[GGA-PBEsol] monoclinic K3RbN4F2 [Cm, #8] (remark: without LO-TO splitting): highest zone-center phonon = 1904 cm-1
[GGA-PBEsol] orthorhombic In2Al2PAsSb2 [Fmm2, #42], +1% uniaxial strain along [100] (remark: without LO-TO splitting): highest zone-center phonon = 356 cm-1